Calculated properties

We ran HSE06 on Ca2LaAgTe4 [P2/m, #10] and found that its calculated band gap is 1.25 eV.
When Ca2NiIrO6 [C2/m, #12] is calculated with HSE06, the calculated band gap is 1.72 eV.
We ran HSE06 on Y5InSe4 [I4/m, #87] and found that its calculated band gap is 0.00 eV.
We ran HSE06 on MgMo2O5 [Cmcm, #63] and found that its calculated band gap is 1.89 eV.
When HfTi2Rh3 [P4/mmm, #123] is calculated with r²SCAN, the calculated band gap is 0.00 eV.
We ran HSE06 on Li2LaTcN4 [Pmn21, #31] and found that its calculated band gap is 2.85 eV.
When InCrO3 [R-3] is calculated with HSE06, the calculated band gap is 3.49 eV.
We ran HSE06 on K4U3O10 [Cmmm, #65] and found that its calculated band gap is 2.75 eV.
We ran r2SCAN+rVV10 on Ba6PdP2N [P21/c] and found that its calculated band gap is 0.00 eV.
We ran HSE06 on YCrTiO5 [Pbam] and found that its calculated band gap is 4.00 eV.
When CrZrS2Br2 [Pmm2] is calculated with HSE06, the calculated band gap is 0.00 eV.
When P2Se2O9 [Cc, #9] is calculated with HSE06, the calculated band gap is 4.40 eV.
We ran r²SCAN on Y2Pd5Cu2Zn [P4/mbm, #127] and found that its calculated band gap is 0.00 eV.
When Cs2YNpSe4 [P2/m] is calculated with r2SCAN+rVV10, the calculated band gap is 0.71 eV.
We ran HSE06 on Ce2CuScS5 [Cmc21, #36] and found that its calculated band gap is 0.84 eV.
We ran r2SCAN+rVV10 on C6H11Cd2Cl5N2O3 [P-1] and found that its calculated band gap is 4.72 eV.
We ran HSE06 on Ba2CdNpS5 [Cmc21] and found that its calculated band gap is 2.25 eV.
We ran HSE06 on PbC12N4H10Br2 [P-1] and found that its calculated band gap is 2.49 eV.
We ran HSE06 on SnVCl6 [P-31c, #163] and found that its calculated band gap is 1.92 eV.
We ran HSE06 on SrCaYBiO6 [P-4n2, #118] and found that its calculated band gap is 3.82 eV.
When C15H15N3O3S [P-1, #2] is calculated with HSE06, the calculated band gap is 4.15 eV.
We ran HSE06 on LiGeBS4 [I-4, #82] and found that its calculated band gap is 3.68 eV.
We ran HSE06 on C6H14Cl4N4 [Pnnm, #58] and found that its calculated band gap is 4.96 eV.
We ran GW (G₀W₀@r2SCAN) on WMo2Se2S4 [P3m1, #156] and found that its calculated band gap is 1.22 eV.
We ran HSE06 on PbGdCuSe3 [Cmcm, #63] and found that its calculated band gap is 2.03 eV.
When HgPdF5 [C2/c, #15] is calculated with HSE06, the calculated band gap is 2.15 eV.
We ran GW (G₀W₀@HSE06) on Al2VO5 [Cmcm] and found that its calculated band gap is 2.83 eV.
When Cs3AmF8 [I4/mmm, #139] is calculated with HSE06, the calculated band gap is 2.41 eV.
We ran HSE06 on Ca2CrO4 [Pna21] and found that its calculated band gap is 3.47 eV.
When CsRbSrF4 [I4mm] is calculated with HSE06, the calculated band gap is 7.54 eV.
When NaLi2Sb3S6 [C2/m] is calculated with HSE06, the calculated band gap is 1.46 eV.
We ran HSE06 on C22H36F8I2N2O2 [P-1, #2] and found that its calculated band gap is 3.05 eV.